First-principles data

RbClF6 (R-3m, rhombohedral) by DFT-PBEsol (remark: doubtful: two programs disagree under PBEsol) -> volume per atom 16 Å3/atom
V4WRu (Cmmm, orthorhombic), -1% biaxial strain parallel to (001) by r²SCAN+D3(BJ) -> volume per atom 13 Å3/atom
ZrIrCuZn (I-4m2, tetragonal) by r²SCAN+D3(BJ) -> volume per atom 15 Å3/atom
Zn2Ge (Fm-3m, cubic) by DFT-HSE06 -> volume per atom 18 Å3/atom
Ga2Al2N3P (P3m1, trigonal), +1.6% biaxial strain parallel to (0001) by DFT-PBEsol -> volume per atom 13 Å3/atom
RhCu2Al2 (P3m1, trigonal) by PET-MAD-S 1.6 (machine-learned potential) -> volume per atom 14 Å3/atom
Ti2Pd2GeSi (R3m, rhombohedral), -1.2% biaxial strain parallel to (0001) by DFT-r2SCAN -> volume per atom 17 Å3/atom
K2Li2PtO4 (C2/m, monoclinic), uniaxially strained by +1% along [001] by DFT-PBEsol -> volume per atom 12 Å3/atom